DFT results

V₅SiB₂ T2 phase; DFT (r2SCAN); volume-normalized absorption cross section of a small nanosphere in water (400–700 nm): 12 μm²/μm³; volume-normalized absorption cross section of a small nanosphere in water (700–1350 nm): 4.4 μm²/μm³
skippenite (Bi2TeSe2) (space group R-3m); r²SCAN with spin–orbit coupling; valence-band spin splitting: 0.00 meV; linear-in-k valence-band spin-splitting parameter: 0.00 eV Å; conduction-band spin splitting: 0.00 meV; conduction-band spin-splitting coefficient α: 0.00 eV Å
L12 YPd3 (space group Pm-3m); DFT (r2SCAN); spectral reflectance R(λ) at 450 nm: 60 %; spectral reflectance R(λ) at 550 nm: 49 %; spectral reflectance R(λ) at 633 nm: 43 %; spectral reflectance R(λ) at 650 nm: 41 %
Hf₉Re₄Fe (space group P6₃/mmc); DFT (r2SCAN); hafnium 5d density of states at the Fermi energy per eV per hafnium atom: 0.60; rhenium 5d density of states at the Fermi energy per eV per rhenium atom: 0.53; iron 3d density of states at the Fermi energy per eV per iron atom: 0.66